First-principles data

## 4H-carborundum, interstitial O atom paired with As replacing Si, 4H polytype, charge 0, spin 1/2, on the quasi-cubic site of Si, about C1 symmetry, nucleus: C with 4 Si at 1.89 Å, 3.51 Å from the atom with the most spin
r2SCAN on HSE06 geometries results
remark: this charge is never the stable one; probably depends on the cell's size; in a test radical the isotropic part was over 25% off the all-electron value
A<sub>iso</sub>(¹³C): 31.9 MHz
b(¹³C) (where A∥ = a + 2b): -0.06 MHz

## ring-C6 adsorbed on Si-terminated TaSi2(10-12), ring-C6: a ring of bare carbon atoms
RPBE//rev-vdW-DF2 results
remark: the same calculation in rev-vdW-DF2 missed its lab check; the surface itself rearranges
E<sub>f</sub> (vs. CH<sub>4</sub>(g), H<sub>2</sub>(g)): 11.76 eV

## O at an interstitial site in the Σ9(114)[1-10] symmetric tilt grain boundary of bcc W, areal density of 1 O per 0.21 nm² of interface, extension normal to the interface at 0 K, in-plane cell vectors frozen, 34-site bicrystal, minimum width 4.5 Å, interfaces 13 Å apart, strain relative to the O-free bicrystal length, tensile stress positive
PBEsol results
remark: not fully relaxed
normal stress at 15.75% strain: 19.5 GPa
normal stress at 16.5% strain: 19.5 GPa
normal stress at 18% strain: 19.6 GPa

## gaseous IrFCl2⁻, doublet, anion of: dichlorofluoroiridium
ωB97M-V//ωB97X-D3(BJ) results
ΔE<sub>el</sub>(doublet → quartet): 0.15 eV

## the gas-phase dissociation GeMe2Br2 → GeMe2Br + Br
CCSD(T)//ωB97X-D3(BJ) results
remark: not checked against measurements
BDE at 0 K: 3.64 eV

## amorphous SiO<sub>2</sub> with 4.1 OH/nm², MoO2Cl2 adsorbed on a full inhibitor layer of HCOOH (bound by HCOOH + OH* → CHO2* + H2O; 4.1 per nm²), less one molecule per cell,, surface cell area 1.45 nm², p = 10 Pa
transition-state theory on rev-vdW-DF2//r2SCAN+rVV10 results
remark: not checked against measurements; one patch of a glass that a learned potential made; the slab has a lower form; with estimated vibrations
log₁₀ of the equilibrium fractional surface coverage of the undissociated molecule at 400 °C, reactions excluded: -7.5

## clean Cu(111) surface, etch step SF6(g) → F (on 2 Cu) + F (on 3 Cu) + SF4 (on 1 Cu), where the SF4 is held only through its F, with no bond from its S to the surface (SF6 breaking its S-F bond), 0.88 nm² supercell
r2SCAN+rVV10 results
zero-point energy contribution to the adsorption energy prior to reaction: 0 eV
reaction ZPE change, ΔZPE_rxn (product minus separated reactants): -0.17 eV

## reaction 37/2 Mo(s) + Mo(C6H6)(CO)3(g) → 9 Mo2C(s) + 3/2 MoO2(s) + 3 H2(g)
r2SCAN+rVV10//rev-vdW-DF2 results
remark: this method missed its lab check, putting depositions too far uphill
electronic contribution to the reaction energy: -9.84 eV
reaction Gibbs energy at 200 °C with all gaseous species at partial pressures of 1 bar: -11.17 eV
reaction Gibbs energy at 300 °C with all gaseous species at partial pressures of 1 bar: -11.25 eV
reaction Gibbs energy at 400 °C with all gaseous species at partial pressures of 1 bar: -11.35 eV